Calculated properties

We ran r2SCAN with HSE06 band edges on carbon replacing nitrogen in Sr$_2$CrN$_3$ (P$\bar{1}$, No. 2) (site 2i at 0.31 0.92 0.49) and found that its (+/0) defect level above the top of the valence band is 0.47 eV, its (+/0) defect level below the bottom of the conduction band is 1.48 eV, its (0/−) defect level above the top of the valence band is 1.34 eV and its (0/−) defect level below the bottom of the conduction band is 0.61 eV.
When Cl on O's site in Ca3(BO3)2 (R-3c) is calculated with HSE06, the (+/−) defect level above the top of the valence band is 4.56 eV and the (+/−) defect level below the bottom of the conduction band is 2.19 eV.
We ran HSE06 on phosphorus replacing silicon in Ca$_4$SiN$_4$ (P2$_1$/c, No. 14) and found that its (+/0) defect level above the top of the valence band is 2.43 eV and its (+/0) defect level below the bottom of the conduction band is 0.03 eV.
We ran DD-RSH-CAM on magnesium replacing scandium in perovskite LaScO$_3$ and found that its (+/−) defect level above the top of the valence band is 1.44 eV and its (+/−) defect level below the bottom of the conduction band is 5.78 eV.
We ran r2SCAN with HSE06 band edges on Hf vacancy in Li2HfO3 (C2/c) and found that its (4+/3+) defect level above the top of the valence band is 0.80 eV, its (4+/3+) defect level below the bottom of the conduction band is 5.22 eV, its (+/0) defect level above the top of the valence band is 1.08 eV, its (+/0) defect level below the bottom of the conduction band is 4.94 eV, its (3−/4−) defect level above the top of the valence band is 2.32 eV and its (3−/4−) defect level below the bottom of the conduction band is 3.70 eV.
We ran HSE06 on a gallium monovacancy in CaGa$_2$Se$_4$ (Fddd, No. 70) (site 32h at 0.08 0.3 0.25) and found that its (−/2−) defect level above the top of the valence band is 1.67 eV, its (−/2−) defect level below the bottom of the conduction band is 1.37 eV, its (2−/3−) defect level above the top of the valence band is 1.68 eV and its (2−/3−) defect level below the bottom of the conduction band is 1.35 eV.
When antimony replacing germanium in Be$_2$Ge$_2$As$_3$P (C2, No. 5) is calculated with DD-RSH-CAM, the (+/0) defect level above the top of the valence band is 1.30 eV and the (+/0) defect level below the bottom of the conduction band is 0.04 eV.
When a beryllium antisite on the gallium site in CuBeGaSe$_3$ (Cm, No. 8) is calculated with r2SCAN with HSE06 band edges, the (0/−) defect level above the top of the valence band is 0.12 eV and the (0/−) defect level below the bottom of the conduction band is 1.67 eV.